First-principles data

Compound  System  Functional  Remark  Areal density of contacts from the film's Zr to the electrode's V [per nm²]  Shortest length of contacts from the film's Zr to the electrode's V [Å]  Mean length of contacts from the film's Zr to the electrode's V [Å]
tetragonal P4mm PbZr0.5Ti0.5O3(001) ferroelectric capacitor with V(001) electrodes under short-circuit boundary conditions  16 cation planes thick, ending in (Zr,Ti)O2 below and PbO above, ordered alloy, bcc V strained to fit the film, single domain, polarized toward the top interface, at the interface that the polarization points away from  r2SCAN+rVV10  not checked against measurements; the electrode is strained by up to 5.3%  15.7  3.02  3.27